the first transition state in the aqueous cleavage of the Si-O bond of SiF2-O in the ring SiF2O(SiH2O)2 (a cluster model of strained SiO2) by HF2⁻, 3 further explicit waters, etchant at 1 mol/L, associative path; at this point: Si-F forms by B3LYP-D4/C-PCM => r(Si–O_leaving) 1.626 Å, absolute value of the imaginary frequency 121 cm^-1, Si···F distance for the bond being formed 2.271 Å, entering group–reaction centre–leaving group angle 81 °
first transition state in the aqueous cleavage of the Si-O bond of Si(CH2Cl)(OH)2-OSiH3 (a cluster model of a low-k film or a silane's monolayer) by water (helped by H3PO4), 3 further explicit waters, etchant at 1 mol/L, associative path; at this point: Si-O forms and H transfer by B3LYP-D4/C-PCM => r(Si–O_leaving) 1.755 Å, absolute value of the imaginary frequency 405 cm^-1, Si···O distance for the bond being formed 1.853 Å, entering group–reaction centre–leaving group angle 170 °
fourth transition state in the aqueous cleavage of the Si-O bond of Si(OH)F2-OSiH3 (a cluster model of SiO2) by HF2⁻, 4 further explicit waters, etchant at 1 mol/L, associative path; at this point: Si-O breaks by B3LYP-D4/C-PCM => r(Si–O_leaving) 2.798 Å, absolute value of the imaginary frequency 66 cm^-1
the first transition state in the aqueous cleavage of the Si-O bond of Si(OH)3-OGa(OH)2(H2O) (a cluster model of a silicate of Ga) by water, 3 further explicit waters, in pure water, associative path; at this point: Si-O forms by B3LYP-D4/C-PCM => r(Si–O_leaving) 1.751 Å, absolute value of the imaginary frequency 134 cm^-1, Si···O distance for the bond being formed 2.254 Å, entering group–reaction centre–leaving group angle 177 °